Simulation summary

1. triclinic BeCdZn4S2TeSe3 [P1, #1]: LDA (remark: doubtful: it includes the strain energy of another functional's geometry) formation energy referenced to the C2 phases of Be2Zn4S2TeSe3 and Cd2Zn4S2TeSe3 -5.967 meV per atom